DFT results

formula  symmetry  theory  remark  result
ScInO3  Cm  MACE-MPA-0 (machine-learned potential)  without LO-TO splitting  highest zone-center phonon frequency 629 cm⁻¹
AlGaB2As4  P-42m  WC  -  lowest optical phonon at the zone centre (negative if imaginary) 102.5 cm⁻¹